DFT results

interfacial O vacancy in Al-doped HfO2/SiO2 on Si(001), 0.8 Å into the amorphous SiO2 from interface 2, the first interface of SiO2 with HfO2, total charge 0, reaction: Si-Si + HF → Si-F + H-Si; r2SCAN+rVV10 (remark: one path at one site in one model; may include a change elsewhere in the stack; not checked against measurements); activation barrier in the forward direction 0.78 eV; activation energy for the reverse reaction, E_a,r 2.25 eV; reaction energy (negative = exothermic) -1.46 eV
vacant O site near the interface of SiO2 on 4H-SiC (0001) and (000-1), 3.5 Å into the amorphous SiO2 from interface 1, the Si face, (0001), of 4H-SiC against SiO2, total charge +1, reaction: Si-H-Si → Si-Si + H on a nearby anion; r2SCAN meta-GGA (remark: one path at one site in one model; not checked against measurements); activation barrier in the forward direction 2.54 eV
oxygen vacancy (V_O) in the vicinity of the GeO2/Ge(001) interface, 1.9 Å into the amorphous GeO2 from interface 1, total charge 0, reaction: Ge-Ge + H2O → Ge-OH + H-Ge; HISS (remark: one path at one site in one model; may include a change elsewhere in the stack; more than one step, with one saddle converged; not checked against measurements); activation barrier in the forward direction 1.95 eV
an As dangling bond (backed by two Ga) near the interface of Al2O3 on As-terminated GaAs(001), 0.7 Å into the GaAs from interface 1, the upper As-terminated (001) face of GaAs against Al2O3, total charge 0, reaction: among the atoms of As-H + HF, a step that breaks As-H and F-H and forms As-As and H-H; r2SCAN meta-GGA (remark: one path at one site in one model; a more direct path may be much lower; the start was held apart, and is no minimum; a doubtful saddle; no saddle lies above both ends; not checked against measurements); activation barrier in the forward direction 0.00 eV
SiO2 on Si(001), Si dangling bond (backed by three Si, a centre of the Pb family) near the interface, 0.9 Å into the Si from interface 1, total charge 0, reaction: Si-H + H2O → Si-OH + H2; r2SCAN meta-GGA (remark: one path at one site in one model; the reactants have a lower arrangement; not checked against measurements); activation barrier in the forward direction 1.29 eV; reaction energy (negative = exothermic) -0.68 eV
O(Hf)3 dangling-bond defect near the a-HfO2/ML-MoS2 interface, 1.4 Å into the amorphous HfO2 from interface 2, total charge 0, reaction: O-H + H′2 → O-H′ + HH′; RPBE (remark: one path at one site in one model; more than one step, with one saddle converged; not checked against measurements); activation barrier in the forward direction 0.96 eV; activation energy for the reverse reaction, E_a,r 0.96 eV
V_O defect in the vicinity of the interface between HfO2/SiO2 and Si0.75Ge0.25(001) coherently strained to Si, 2.6 Å into the amorphous SiO2 from interface 1, the upper (001) face of Si0.75Ge0.25 against SiO2, total charge 0, reaction: among the atoms of Si-Si + H2O, a step that breaks Si-H and O-H and forms Si-H and O-H; HISS (remark: one path at one site in one model; a more direct path may be much lower; not checked against measurements); activation barrier in the forward direction 3.22 eV; activation energy for the reverse reaction, E_a,r 3.23 eV
near-interface As dangling bond backed by Al, Ga and In (one each) in an Al2O3 on As-terminated In0.5Ga0.5As(001) stack, 1.1 Å into the In0.5Ga0.5As from interface 1, the upper As-terminated (001) face of In0.5Ga0.5As against Al2O3, total charge 0, reaction: among the atoms of As• + NH3, a step that breaks As-As and N-H and forms As-H and As-N; HISS (remark: one path at one site in one model; a more direct path may be much lower; an end point may not be fully relaxed; not checked against measurements); activation barrier in the forward direction 1.26 eV; activation energy for the reverse reaction, E_a,r 0.52 eV